Calculated properties

With PBEsol, we obtain for SrCuGe3 (I4mm) (remark: without LO-TO splitting) a top zone-centre optical mode of 224 1/cm.
Calculations on InAl3N2As2 (#8) (fixed GaAl3N2As2 cell) with PBEsol (remark: without LO-TO splitting) yield a top zone-centre optical mode of 649 1/cm.